First-principles data

Mo4Cr (I4/m); PBEsol (remark: without LO-TO splitting); highest-frequency Γ mode without LO–TO splitting: 275 cm-1
NiSc3C4 (Immm), Zr_Sc defect (8-fold site), 1 of 12 replaced; r2SCAN; length of lattice vector a: 3.446 Å; length of lattice vector b: 4.369 Å; unit cell dimension c: 11.85 Å; average distance from the dopant site to its 8 nearest neighbors: 2.389 Å; volume change per atom: 0.405 %
ZnO(100) (Pbca), 8.2 Å thick film; optB88-vdW (remark: doubtful: it includes the strain energy of another functional's geometry); E_surf: 0.97 J m⁻²
beta-PbO2 (P42/mnm), Re substituting for Pb, 1 in 8; PBEsol; substitutional energy: -3.61 eV
In8ZnAg3, (111) slab, with a thickness of about 11 Å; r2SCAN (remark: doubtful); density of states N(E) averaged over approximately EF ± 0.2 eV: 0.394 states/eV per atom
Bi3Sb3Se2Te7 (P3m1), S_Te defect (site 7 of 7), 1 of 21 replaced; PET-MAD-S 1.6+D3(BJ) (machine-learned potential); substitutional energy: -0.23 eV
CeCoSb2 (P4/nmm), (101) surface, 11.8 Å film; SevenNet-0 (machine-learned potential); E_surf: 0.59 J m⁻²
CrLiKO4(100) (I-4), 13.8 Å thick film; PBEsol+U; ionisation energy: 6.49 eV